First-principles data

TiAl$_8$ (space group I4/mmm), (0 0 1)-oriented surface, 5.8 Å thick film
functional: GAM
remark: doubtful
mean density of states in a window of roughly ±0.2 eV centred on E$_F$: 0.641 states/eV per atom

CmAs (space group Fm$\bar{3}$m), (0 0 1)-oriented surface, 8.7 Å thick film
functional: r²SCAN
mean density of states in a window of roughly ±0.2 eV centred on E$_F$: 0.090 states/eV per atom
electron spin polarization in an energy window around E$_F$: 92.86 %
maximum site-projected spin moment: 6.593 μB

Ag$_7$In$_3$ (space group C2/m)
functional: GGA-PBEsol
mean density of states in a window of roughly ±0.2 eV centred on E$_F$: 0.262 states/eV per atom

U$_2$Co$_2$Al (space group P4/mbm), (1 0 0)-oriented surface, 10.5 Å thick film
functional: DFT-LDA
mean density of states in a window of roughly ±0.2 eV centred on E$_F$: 2.015 states/eV per atom
electron spin polarization in an energy window around E$_F$: 40.27 %
maximum site-projected spin moment: 1.795 μB

TiPt$_2$Zn$_2$ (space group C2/m), (1 1 0)-oriented surface, 9.8 Å thick film
functional: r²SCAN+SOC
mean density of states in a window of roughly ±0.2 eV centred on E$_F$: 0.625 states/eV per atom

Mn$_5$Co (space group P$\bar{6}$2m)
functional: PBEsol+SOC
mean density of states in a window of roughly ±0.2 eV centred on E$_F$: 1.239 states/eV per atom

SrMgZn$_2$Si$_2$ (space group P$\bar{3}$m1), (11$\bar{2}$0)-oriented surface, 6.3 Å thick film
functional: r²SCAN
mean density of states in a window of roughly ±0.2 eV centred on E$_F$: 0.475 states/eV per atom

Nb$_8$Mo (space group I4/mmm)
functional: r²SCAN
mean density of states in a window of roughly ±0.2 eV centred on E$_F$: 1.295 states/eV per atom

Ir$_3$B$_2$ (space group Fdd2), (0 1 0)-oriented surface, 6.0 Å thick film
functional: DFT-LDA
mean density of states in a window of roughly ±0.2 eV centred on E$_F$: 0.824 states/eV per atom

PtNi3 (space group R-3m), (11-20) surface, 7.8 Å film
functional: HSE
mean density of states in a window of roughly ±0.2 eV centred on E$_F$: 0.273 states/eV per atom
electron spin polarization in an energy window around E$_F$: -11.91 %
maximum site-projected spin moment: 1.235 μB

Nb2CN (space group P63/mmc), (11-20) surface, 4.7 Å film
functional: r²SCAN+SOC
mean density of states in a window of roughly ±0.2 eV centred on E$_F$: 0.509 states/eV per atom

LaRhNiP$_2$ (space group P4/nmm), (1 0 0)-oriented surface, 12.2 Å thick film
functional: TM
mean density of states in a window of roughly ±0.2 eV centred on E$_F$: 0.402 states/eV per atom

Ca$_4$Mg (space group P$\bar{4}$2$_1$c)
functional: r²SCAN
mean density of states in a window of roughly ±0.2 eV centred on E$_F$: 1.075 states/eV per atom

IrRh$_2$CoAl$_4$ (space group R$\bar{3}$m), (11$\bar{2}$0)-oriented surface, 4.2 Å thick film
functional: HSE
mean density of states in a window of roughly ±0.2 eV centred on E$_F$: 0.376 states/eV per atom
electron spin polarization in an energy window around E$_F$: 12.53 %
maximum site-projected spin moment: 1.882 μB

UWC$_2$ (space group Pnma), (0 1 0)-oriented surface, 8.0 Å thick film
functional: GGA-PBEsol
mean density of states in a window of roughly ±0.2 eV centred on E$_F$: 1.476 states/eV per atom

LaCoSb$_2$ (space group P4/nmm)
functional: WC
mean density of states in a window of roughly ±0.2 eV centred on E$_F$: 0.618 states/eV per atom
electron spin polarization in an energy window around E$_F$: 0.98 %
maximum site-projected spin moment: 0.922 μB

BaPd2Au (space group R-3m), (11-20) surface, 11.6 Å film
functional: HISS
mean density of states in a window of roughly ±0.2 eV centred on E$_F$: 0.290 states/eV per atom

Ru3NiAl6 (space group Amm2), (010) surface, 4.3 Å film
functional: GGA-PBEsol
remark: doubtful
mean density of states in a window of roughly ±0.2 eV centred on E$_F$: 0.740 states/eV per atom

SrPdAuAs$_2$, thin (100)-oriented layer, ~9 Å thick, indexed on the ordered crystal's axes
functional: r²SCAN
mean density of states in a window of roughly ±0.2 eV centred on E$_F$: 0.374 states/eV per atom

Zn$_2$In$_3$ (space group P4/mbm), (1 0 0)-oriented surface, 14.4 Å thick film
functional: vdW-DF3-opt2
mean density of states in a window of roughly ±0.2 eV centred on E$_F$: 0.374 states/eV per atom

BaMn2PAs (space group I4mm), (100) surface, 5.7 Å film
functional: optB88-vdW
mean density of states in a window of roughly ±0.2 eV centred on E$_F$: 0.679 states/eV per atom
electron spin polarization in an energy window around E$_F$: -26.79 %
maximum site-projected spin moment: 2.950 μB

MoPt$_2$SiGe$_2$ (space group Pmc2$_1$), (0 1 0)-oriented surface, 9.3 Å thick film
functional: r²SCAN
mean density of states in a window of roughly ±0.2 eV centred on E$_F$: 0.474 states/eV per atom

Mg3Y3AuCu2 (space group P-62m), (10-10) surface, 19.2 Å film
functional: r²SCAN
mean density of states in a window of roughly ±0.2 eV centred on E$_F$: 0.860 states/eV per atom

Sc$_3$TiIr$_4$ (space group P4/mmm), (1 1 0)-oriented surface, 10.9 Å thick film
functional: r²SCAN
mean density of states in a window of roughly ±0.2 eV centred on E$_F$: 0.639 states/eV per atom